Simulation summary

| Formula | Space group | Method | Remark | Formation energy [eV per atom] |
|---|---|---|---|---|
| MgHf₃N₄ | Pm-3m | mBEEF | - | -1.78 |
| BaSrMgMoO₆ | F-43m | HSE06 | - | -2.66 |
| HfZr4S3Se7 | P3m1 | rVV10 | - | -1.42 |
| BaAg₂Ge₂ | I4/mmm | rev-vdW-DF2 | - | -0.35 |
| Y₄AgAl₃ | Pmmm | PET-OMAD-S (machine-learned potential) | - | -0.40 |
| YTiBr₆ | R3 | PET-OMat-S (machine-learned potential) | doubtful: it includes the strain energy of another functional's geometry | -1.70 |
| LiK2Rb2F5 | C2/m | AM05 | doubtful: it includes the strain energy of another functional's geometry | -2.58 |
| Li2CdSnS4 | I-42m | PBEsol+D3(BJ) | - | -1.05 |
| Mn₂CuGe | P4/mmm | r2SCAN | - | -0.08 |
| Pb₂SnS₃ | Pmmn | r2SCAN | - | -0.60 |
| Pb₂Ge₂STe₃ | R3m | r2SCAN | - | -0.27 |
| GaRhF6 | R-3 | PBEsol | - | -2.04 |